Calculated properties

compound & space group & functional & volume [Å³/atom] \\
\hline
PmHg2Te & Cmcm & r²SCAN+rVV10 & 27 \\
ZrRhP & Pnma & DFT (r2SCAN) & 15 \\